Computed values

the reaction Hf(NH)F* → Hf(HF)N* on Hf/N-terminated HfN(100) was studied in harmonic transition-state theory on rev-vdW-DF2 (remark: this method missed its lab check on barriers; probably too high; no saddle, and the path may rise further; a reactant or product has no intact minimum), where its log10 of the forward rate constant in s⁻¹ (200 °C) equals -17.8, its log10 of the forward rate constant in s⁻¹ (300 °C) equals -12.2 and its log10 of the forward rate constant in s⁻¹ (400 °C) equals -8.2. Within harmonic transition-state theory on RPBE//rev-vdW-DF2, the dissociation step *Mo(CO)6 → *Mo(CO)5 + *CO on H/Mo(321) with 10.8 H atoms per nm² already on the surface (cell cross-section 1.67 nm^2) (remark: it may split as it lands; the saddle has no imaginary mode on a rigid slab; may be too fast, as any rise to the separated fragments isn't counted) is found to have a log10 of the forward rate constant in s⁻¹ (200 °C) of 11.7, a log10 of the forward rate constant in s⁻¹ (300 °C) of 11.8 and a log10 of the forward rate constant in s⁻¹ (400 °C) of 11.9. Within harmonic transition-state theory on optB88-vdW//rev-vdW-DF2, dissociation of adsorbed CH3CH2CH3 into CH3CHCH3* and H* on Al-terminated NiAl(100) (remark: the same calculation in rev-vdW-DF2 missed its lab check on barriers) is found to have a log10 of the forward rate constant in s⁻¹ (200 °C) of 3.5, a log10 of the forward rate constant in s⁻¹ (300 °C) of 4.9, a log10 of the forward rate constant in s⁻¹ (400 °C) of 6.0, a log10 of the backward rate constant in s⁻¹ (300 °C, per site at unit coverages) of -0.3 and a log10 of the reaction probability per collision from the gas (300 °C) of -7.2. Within harmonic transition-state theory on r2SCAN+rVV10//rev-vdW-DF2, the reaction RhCl(CO)2* → RhCl(CO)* + CO* on Si-terminated MnP-type RhSi(011) (axes b < a < c) precovered with 7.6 CH3 per nm² (cell cross-section 1.58 nm^2) (remark: the same calculation in rev-vdW-DF2 missed its lab check on clean surfaces' barriers; the surface itself rearranges; the layer rearranges into a higher form than its reference, and a lower one may exist; the search may have missed a lower arrangement of the layer; the barrier may be far too high, as the top wasn't joined to the reactant; no saddle, as the path falls straight to the products; may be too fast, as any rise to the separated fragments isn't counted) is found to have a log10 of the forward rate constant in s⁻¹ (200 °C) of 8.0, a log10 of the forward rate constant in s⁻¹ (300 °C) of 8.9 and a log10 of the forward rate constant in s⁻¹ (400 °C) of 9.6. Within harmonic transition-state theory on rev-vdW-DF2, the reaction Cu(P(CH3)3)(Cp)* → Cu(cyclo[CCHCHCHCH])(P(CH3)3)* + H* on Al-terminated θ-CuAl2(001) precovered with 16.4 H per nm² (cell cross-section 1.83 nm^2) (remark: this method missed its lab check on clean surfaces' barriers; the surface itself rearranges; the layer rearranges into a higher form than its reference, and a lower one may exist; may include a further rebuilding of the surface; may be too fast, as any rise to the separated fragments isn't counted) is found to have a log10 of the forward rate constant in s⁻¹ (200 °C) of -1.0, a log10 of the forward rate constant in s⁻¹ (300 °C) of 1.6, a log10 of the forward rate constant in s⁻¹ (400 °C) of 3.5 and a log10 of the reaction probability per collision from the gas (300 °C, if the layer doesn't block it) of -10.2. Within harmonic transition-state theory on r2SCAN+rVV10//rev-vdW-DF2, the transfer of CO from Rh(acac)(CO)2* to the surface, forming Rh(acac)(CO)* and CO*, on Rh(100) (acac: acetylacetonate) (remark: the same calculation in rev-vdW-DF2 missed its lab check on barriers) is found to have a log10 of the forward rate constant in s⁻¹ (200 °C) of 10.8, a log10 of the forward rate constant in s⁻¹ (300 °C) of 11.1, a log10 of the forward rate constant in s⁻¹ (400 °C) of 11.4, a log10 of the backward rate constant in s⁻¹ (300 °C, per site at unit coverages) of 10.0 and a log10 of the reaction probability per collision from the gas (300 °C) of 0.0. Within harmonic transition-state theory on RPBE//rev-vdW-DF2, the reaction Pt(cod)* + O* → Pt* + cyclo[CH(O)CH2CH2CHCHCH2CH2CH]* on Pt(111) (cod: 1,5-cyclooctadiene) (remark: the saddle is only one stage's, and another may be higher; DFT didn't follow the whole path) is found to have a log10 of the forward rate constant in s⁻¹ (200 °C, per site at unit coverages) of -23.2, a log10 of the forward rate constant in s⁻¹ (300 °C, per site at unit coverages) of -17.1, a log10 of the forward rate constant in s⁻¹ (400 °C, per site at unit coverages) of -12.9 and a log10 of the backward rate constant in s⁻¹ (300 °C, per site at unit coverages) of 2.4. Within harmonic transition-state theory on RPBE//rev-vdW-DF2, the reaction CH3C(CH3)N* → CH3CCH3* + N* on Al-terminated Ni2Al3(10-11) is found to have a log10 of the forward rate constant in s⁻¹ (200 °C) of 6.6, a log10 of the forward rate constant in s⁻¹ (300 °C) of 7.9, a log10 of the forward rate constant in s⁻¹ (400 °C) of 8.9 and a log10 of the backward rate constant in s⁻¹ (300 °C, per site at unit coverages) of -0.8.